Q: What does r2SCAN give for zinc-blende-type Zn0.67Mg0.33O alloyed with Sr at a cation fraction of 16.7% (stress-free, one quasi-random Zn24Mg16Sr8O48 cell) (remark: not checked against measurements)?
A: The relative energy (wurtzite phase = 0) is 32.6 meV per formula unit.

Task: estimate the HSE06 on r2SCAN+rVV10 geometries result for rocksalt-structured AlN with 8.33% of its cation sites taken by Mg and 4.17% by V (stress-free, one quasi-random Al42Mg4V2N48 cell) (remark: the same calculation in r2SCAN+rVV10 missed its lab check).
Answer: relative energy (wurtzite phase = 0) 264.3 meV per formula unit

Q: What does HSE06 on r2SCAN+rVV10 geometries give for layered hexagonal phase of GaN containing lithium at 2.08% and titanium at 4.17% of the cation sites, constrained to stay flat (stress-free, one quasi-random Ga45Ti2LiN48 cell) (remark: not checked against measurements)?
A: The relative energy (wurtzite phase = 0) is 420.8 meV per formula unit.

Q: What does PBEsol give for zinc blende AlN co-doped with 25% Be and 25% Si on the cation sites (stress-free, one quasi-random Al24Be12Si12N48 cell) (remark: not checked against measurements)?
A: The relative energy (wurtzite phase = 0) is 12.5 meV per formula unit.

Q: What does LDA give for zinc blende AlN co-doped with 12.5% Li and 12.5% Ta on the cation sites (stress-free, one quasi-random Al36Li6Ta6N48 cell) (remark: not checked against measurements)?
A: The relative energy (wurtzite phase = 0) is -3.8 meV per formula unit.

Task: estimate the HSE06 on r2SCAN+rVV10 geometries result for layered hexagonal phase of AlN containing magnesium at 8.33% and germanium at 8.33% of the cation sites, constrained to stay flat (stress-free, one quasi-random Al40Mg4Ge4N48 cell) (remark: not checked against measurements).
Answer: relative energy (wurtzite phase = 0) 223.9 meV per formula unit

Q: What does HSE06 on r2SCAN+rVV10 geometries give for ZnO in the NaCl (B1) structure with 2.08% germanium on the metal sites and compensating metal vacancies on 2.08% of them (stress-free, one quasi-random Zn46GeO48 cell) (remark: the same calculation in r2SCAN+rVV10 missed its lab check)?
A: The relative energy (wurtzite phase = 0) is 222.0 meV per formula unit.

Task: estimate the r2SCAN+rVV10 result for layered hexagonal phase of AlN containing gallium at 4.17% and lutetium at 4.17% of the cation sites, constrained to stay flat (stress-free, one quasi-random Al44Ga2Lu2N48 cell) (remark: not checked against measurements).
Answer: relative energy (wurtzite phase = 0) 227.0 meV per formula unit

Q: What does r2SCAN+rVV10 give for layered hexagonal phase of ZnO containing sodium at 25% and aluminum at 25% of the cation sites, constrained to stay flat (stress-free, one quasi-random Zn24Na12Al12O48 cell) (remark: not checked against measurements)?
A: The relative energy (wurtzite phase = 0) is 42.8 meV per formula unit.

Task: estimate the LDA result for rock salt Al0.67Sc0.33N with Mg on 8.33% of the cation sites and Si on 8.33% of the cation sites (stress-free, one quasi-random Al24Sc16Si4Mg4N48 cell) (remark: the same calculation in r2SCAN+rVV10 missed its lab check).
Answer: relative energy (wurtzite phase = 0) 29.4 meV per formula unit

Task: estimate the LDA result for zinc-blende-type ZnO alloyed with Y, with cation-site fractions of 12.5% Y and 6.25% compensating vacancies (stress-free, one quasi-random Zn39Y6O48 cell) (remark: not checked against measurements).
Answer: relative energy (wurtzite phase = 0) 9.2 meV per formula unit

Q: What does LDA give for zinc blende Zn0.67Mg0.33O with Ce on 2.08% of the cation sites and compensating vacancies on 2.08% of the cation sites (stress-free, one quasi-random Zn30Mg16CeO48 cell) (remark: not checked against measurements)?
A: The relative energy (wurtzite phase = 0) is 26.6 meV per formula unit.

Q: What does HSE06 on r2SCAN+rVV10 geometries give for Mn-doped layered hexagonal ZnO (33.3% of cation sites, layers held flat) (stress-free, one quasi-random Zn32Mn16O48 cell) (remark: not checked against measurements; an electronic state is unsure; a structure has almost no gap, so the k-mesh may be too coarse; sensitive to the k-mesh or electronic state)?
A: The relative energy (wurtzite phase = 0) is 92.5 meV per formula unit.

Task: estimate the r2SCAN result for zinc blende GaN with Be on 4.17% of the cation sites and Zr on 4.17% of the cation sites (stress-free, one quasi-random Ga44Be2Zr2N48 cell) (remark: not checked against measurements).
Answer: relative energy (wurtzite phase = 0) 25.8 meV per formula unit

Q: What does HSE06 on r2SCAN+rVV10 geometries give for zinc blende Al0.75Sc0.25N co-doped with 8.33% Mg and 8.33% Si on the cation sites (stress-free, one quasi-random Al28Sc12Si4Mg4N48 cell) (remark: not checked against measurements)?
A: The relative energy (wurtzite phase = 0) is 116.0 meV per formula unit.

Task: estimate the PBEsol result for planar-constrained hexagonal h-ZnO doped with Hf on 4.17% of cation sites and charge-balanced by 4.17% cation vacancies (stress-free, one quasi-random Zn44Hf2O48 cell) (remark: not checked against measurements).
Answer: relative energy (wurtzite phase = 0) 83.4 meV per formula unit

Q: What does r2SCAN give for NaCl-type ZnO with lithium substituting for 4.17% of the cations and charge-balancing vacancies at 2.08% of the oxygen positions (stress-free, one quasi-random Zn46Li2O47 cell) (remark: the same calculation in r2SCAN+rVV10 missed its lab check)?
A: The relative energy (wurtzite phase = 0) is 171.0 meV per formula unit.

Q: What does r2SCAN+rVV10 give for planar-constrained hexagonal h-ZnO doped with Sn on 2.08% of cation sites and charge-balanced by 2.08% cation vacancies (stress-free, one quasi-random Zn46SnO48 cell) (remark: not checked against measurements)?
A: The relative energy (wurtzite phase = 0) is 76.1 meV per formula unit.

Q: What does PBEsol give for zinc blende Al0.67Sc0.33N co-doped with 2.08% Ca and 2.08% Si on the cation sites (stress-free, one quasi-random Al30Sc16SiCaN48 cell) (remark: not checked against measurements)?
A: The relative energy (wurtzite phase = 0) is 106.0 meV per formula unit.

Q: What does LDA give for zinc blende GaN co-doped with 8.33% Be and 8.33% Ge on the cation sites (stress-free, one quasi-random Ga40Be4Ge4N48 cell) (remark: not checked against measurements)?
A: The relative energy (wurtzite phase = 0) is -8.5 meV per formula unit.

Task: estimate the r2SCAN result for ZnO in the NaCl (B1) structure with 12.5% indium on the metal sites and compensating metal vacancies on 6.25% of them (stress-free, one quasi-random Zn39In6O48 cell) (remark: the same calculation in r2SCAN+rVV10 missed its lab check).
Answer: relative energy (wurtzite phase = 0) 90.9 meV per formula unit

Q: What does r2SCAN+rVV10 give for rocksalt-structured Al0.75Sc0.25N with 8.33% of its cation sites taken by Ca and 8.33% by Ti (stress-free, one quasi-random Al28Sc12Ti4Ca4N48 cell) (remark: this method missed its lab check)?
A: The relative energy (wurtzite phase = 0) is 109.4 meV per formula unit.

Q: What does r2SCAN+rVV10 give for planar-constrained hexagonal h-Zn0.67Mg0.33O doped with La on 4.17% of cation sites and charge-balanced by 2.08% cation vacancies (stress-free, one quasi-random Zn29Mg16La2O48 cell) (remark: not checked against measurements)?
A: The relative energy (wurtzite phase = 0) is 36.7 meV per formula unit.

Task: estimate the LDA result for rocksalt-structured AlN with 2.08% of its cation sites taken by Li and 4.17% by Hf (stress-free, one quasi-random Al45Hf2LiN48 cell) (remark: the same calculation in r2SCAN+rVV10 missed its lab check).
Answer: relative energy (wurtzite phase = 0) 157.7 meV per formula unit